TiN(001)/m-ZrO2(010)/TiN(001) stack with 5.5 extra O atoms per nm², Ti atom (bonded to 6 N at 2.11 to 2.17 Å; 4.3 Å into the electrode from the electrode's outer plane) in a stack by DFT-r2SCAN (remark: one small model of the interface) => titanium net charge from Bader partitioning of the ground-state density 1.81 e
F-covered RuAl(110) at a coverage of 16.0 F atoms/nm², starting from the clean surface, reaction HF(g) → F(surface) + 1/2 H2(g), 1.00 nm² cell by RPBE//r2SCAN+rVV10 (remark: r2SCAN+rVV10 missed its lab check; a rebuilt layer, which a real surface needn't reach; r2SCAN+rVV10's magnetism here may be an artefact) => average ΔE of reaction over the coverage range from zero to the present coverage -1.03 eV
reaction Mo(N(CH3)2)2(NH)* → Mo(N(CH3)2)(NH)* + N(CH3)2* on Mo/N-terminated β-Mo2N(001) by r2SCAN+rVV10//rev-vdW-DF2 (remark: this method puts whole depositions too far uphill) => energy of reaction with all species adsorbed separately 0.15 eV
unimolecular decomposition of PtI2(g) to PtI(g) and I(g) by PBE0-D3(BJ)//ωB97X-D3(BJ) (remark: not checked against measurements; includes a large, rough spin-orbit shift) => 0 K bond dissociation energy 2.68 eV
α-Al2O3 (0001) (hydroxylated, bridging OH: 15.3 nm⁻²), surface Al atom (bonded to 5 O; 1.4 Å below the adsorbate-free surface's top heavy atom) beside intact adsorbed SnF4, coverage 0.73 per nm² by r2SCAN ΔSCF on r2SCAN+rVV10 geometries (remark: its lab check passed, but had no case like this; at best metastable, as a reacted form is lower; a bond of the surface opens) => XPS chemical shift of Al 2p3/2 from the substrate component 0.45 eV, initial-state term of ΔE_B(Al 2p3/2) relative to the substrate line 0.24 eV, Al 2p3/2 XPS shift due to final-state effects, measured from the substrate's own peak 0.21 eV
bare C54-TiSi2(001) slab, reaction [C2H6N]* + Ru(tmm)(CO)3 → [C2H6N]Ru(tmm)(CO)2* + CO (Ru(tmm)(CO)3 = tricarbonyl(trimethylenemethane)ruthenium) at a full inhibitor layer of bis(dimethylamino)dimethylsilane (bound by SiMe2(NMe2)2 → SiC4H12N* + C2H6N*; 1.3 per nm²), 1.57 nm² cell by r2SCAN+rVV10 (remark: not checked against measurements; the slab has a lower form) => energy of the separated products relative to the separated reactants 2.06 eV
4H-carborundum, Mg incorporated on the C sublattice (Mg_C), 4H polytype, quasi-cubic (k) C site, charge +2, 2 unpaired electrons, Mg relaxed off the site, no free-carrier scattering, 1e20 defects/cm³ by HSE06 (partly with r2SCAN force constants) + T-matrix and Boltzmann transport (remark: the same calculation in r2SCAN missed its lab check on dopants that give free carriers; leaves out scattering by the defect's spin or reorientation; from a small supercell, whose images affect the defect strongly) => average phonon-defect scattering rate at 2 THz due to the mass difference only 0.014 ns⁻¹, average phonon-defect scattering rate at 3 THz due to the mass difference only 0.074 ns⁻¹, average phonon-defect scattering rate at 4 THz due to the mass difference only 0.25 ns⁻¹, average phonon-defect scattering rate at 6 THz due to the mass difference only 1.8 ns⁻¹, average phonon-defect scattering rate at 8 THz due to the mass difference only 8.9 ns⁻¹, average phonon-defect scattering rate at 12 THz due to the mass difference only 8.1 ns⁻¹
TiCl4 adsorbate on chlorinated P2_1/c HfO2(-111), 2.3 terminal and 6.9 bridging Cl nm⁻², coverage 0.76 per nm², intact by RPA+rSE@PBEsol//r2SCAN+rVV10 (remark: not checked against measurements) => adsorption energy, defined as E(adsorbate/surface) − E(surface) − E(free adsorbate) -0.39 eV
monoclinic polymorph of ZrO2 (space group P21/c), clamped to the polar phase's (001) plane at -2% biaxial strain, in its own lowest orientation by r2SCAN+rVV10 (remark: not checked against measurements) => short lattice constant of the pseudocubic cell 4.960 Å, median of the three pseudocubic lattice parameters 5.165 Å, largest pseudocubic lattice parameter 5.359 Å
Ru(0001), with a quarter layer of O in hcp hollows (2×2), Cl atom (bonded to Hf) of intact adsorbed HfCl4, coverage 0.99 per nm² by r2SCAN ΔSCF on r2SCAN+rVV10 geometries (remark: its lab check passed, but had no case like this) => chlorine 2p3/2 electron binding energy below the Fermi level after calibration against a single experimental peak 198.67 eV
argutite (germanium oxide), Al incorporated on the Ge sublattice (Al_Ge), in the growth that favours it most, with chemical potentials relative to the elements of -6.67 eV for Al and -3.25 eV for Ge by r2SCAN with HSE06 band edges (remark: not checked against measurements) => defect formation energy at the valence band maximum (q = +1) 2.56 eV, defect formation energy at the valence band maximum (q = -1) 2.29 eV, E_form (E_F at midgap) 0.41 eV
wurtzite GaN (P63mc), Li on Ga's site next to interstitial H, charge -1, C3v symmetry, local vibrational mode: the 4th highest of 6, mostly of atoms other than the defect's H and Li, in a phonon gap by DFT-r2SCAN (remark: its lab check passed, but had no case like this) => H→D isotope shift of the defect's harmonic vibrational frequency -7.6 cm^-1, ν(H)/ν(D) (harmonic, H → D at the defect) 1.016, harmonic isotope shift for ⁷Li → ⁶Li substitution at the defect Li site 3.3 cm^-1, Δω_harm (¹⁴N → ¹⁵N at an N site 1.01 Å from the defect H) -9.0 cm^-1
O interstitial in an amorphous Ga-Zn mixed oxide (Ga:Zn = 2:1 by moles of metal), at a site where it rests at charge 0 as a peroxide ion, with O bonded to Ga at 1.89 Å, Zn at 2.10 Å, and O bonded to Ga at 1.95 Å, Zn at 2.16 Å, Zn at 2.22 Å, Fermi level at the conduction band minimum, against ½O2 by DD-PBE0 (remark: a learned potential made the glass; not checked against measurements, and a related check on crystals missed; one site in one model; includes a lasting rearrangement of the glass) => E_form, charge state 0 1.03 eV, E_form, charge state -2 -3.50 eV
gas-phase dissociative electron attachment e⁻ + BH2(OSiMe3) → BH2 + OSiMe3⁻ by B2GP-PLYP-D3(BJ)//ωB97X-D3(BJ) (remark: not checked against measurements) => thermochemical onset at 0 K 3.57 eV
pair of neutral Ne and Pd atoms in vacuum, lowest electronic state found, spin-unrestricted by scalar-relativistic Hartree-Fock (remark: unlike r2SCAN's) => number of excess majority-spin electrons at a distance of 2.6 Å 2
amorphous InGaZnO4 cooled from the melt at 3 K/ps, Zn atom (bonded to 5 O at 1.96 to 2.36 Å), defect-free, quenched sample 5 by r2SCAN with semicore states (remark: such values missed their lab check; a learned potential made the glass) => ⁶⁷Zn NMR quadrupolar coupling parameter C_Q 28.2 MHz
reaction Mo((CH3)3CN)2(N(CH3)2)2* + H* → Mo((CH3)3CN)2(N(CH3)2)* + HN(CH3)2* on Mo(110) precovered with 9.1 H per nm², 1.75 nm² cell by rev-vdW-DF2 (remark: this method missed its lab check on clean surfaces' barriers; the barrier may be too low, as DFT didn't follow the whole path; DFT didn't follow the whole path) => E_a relative to separately adsorbed reactants 1.40 eV
aqueous equilibrium [Ce(H2O)9]⁴⁺ + HPO4²⁻ ⇌ [Ce(H2PO4)(OH)(H2O)6]²⁺ + 2 H2O, ligand, in any protonation state: phosphate by r2SCAN-D4/SMD//B3LYP-D4 with no outer waters (remark: the same calculation in ωB97M-V/SMD missed its lab check; the method's mean absolute error on like measurements is 8.8 log units) => common logarithm of the equilibrium binding constant at 25 °C 30.9
gaseous TaCl4(NHtBu), name: (tert-butylamido)tetrachlorotantalum by binary-encounter-Bethe (BEB) theory on Hartree-Fock orbitals with an ωB97M-V threshold (remark: not checked against measurements; Hartree-Fock's electronic state may differ from DFT's) => total ionisation cross section σ_ion for 10 eV electrons 0.0110 Å², total ionisation cross section σ_ion for 12 eV electrons 0.300 Å², total ionisation cross section σ_ion for 15 eV electrons 2.41 Å², total ionisation cross section σ_ion for 20 eV electrons 8.83 Å², total ionisation cross section σ_ion for 30 eV electrons 18.0 Å², total ionisation cross section σ_ion for 50 eV electrons 25.8 Å²
amorphous multicomponent oxide with In, Ga and Zn cations in a mole ratio of 3:1:2, O atom (bonded to 3 In; 2.55 Å from the defect) at an O vacancy (charge +2; the missing O was bonded to 3 In; nearest metals In at 2.1 Å, In at 2.2 Å, In at 2.6 Å, In at 2.7 Å and Zn at 3.6 Å) by DFT-r2SCAN (remark: such values missed their lab check; a learned potential made the glass) => C_Q(¹⁷O) 5.99 MHz, EFG asymmetry parameter η 0.15
Cl-covered Si(100)-p(2×1) with all dimers doubly occupied (one Cl per dimer Si), surface Si atom (bonded to 3 Si, and to C of the adsorbate; 1.9 Å below the adsorbate-free surface's top heavy atom) beside reacted AlMe3 (split into C2H6AlCl (with Cl from the slab, with no bond to the surface) and CH3 (on Si)), coverage 0.85 per nm² by PBEsol ΔSCF on r2SCAN+rVV10 geometries (remark: its lab check passed, but had no case like this; other products may be lower) => Si 2p3/2 core-level binding energy (CLBE, from the surface's pre-adsorption vacuum level, aligned to one measured peak) 105.18 eV, XPS chemical shift of Si 2p3/2 from the substrate component 0.17 eV
NaCl-type mercuric telluride, r2SCAN structure by DFT-HSE06 (remark: without dispersion, so weakly bound layers or chains may lie too far apart; the lattice has imaginary phonons at 295 K in one or more functionals) => resistivity–mean free path product, constant-λ approximation 12.6 ×10⁻¹⁶ Ω m²
amorphous Ga-Zn oxide (Ga:Zn = 1:1), Zn atom (neighbours O at 1.97, 1.98 and 2.06 Å; H at 1.65 Å; nearest metal Ga at 2.93 Å; 1.65 Å from the defect) at interstitial H (charge -1; as H on metal; nearest metals Zn at 1.7 Å, Zn at 1.9 Å, Ga at 2.4 Å, Ga at 3.2 Å and Zn at 3.3 Å) by LAK ΔSCF on r2SCAN geometries (remark: not checked against measurements; a learned potential made the glass; usually not the lowest form at this charge; without the cell's charged background, about 0.2 eV higher per unit of positive charge) => Zn 2p chemical shift in binding energy, referenced to the average of all Zn sites in the defect-free film 0.10 eV
ML SnSe (structure type: SnS), at -2% strain along the zigzag axis with the other axis held, relaxed from a polar start by DFT-r2SCAN (remark: not checked against measurements) => computed bandgap energy 1.30 eV